W3Ru3P2 (#6) | PBEsol | W-site bond distance averaged over the first neighbor shell: 2.753 Å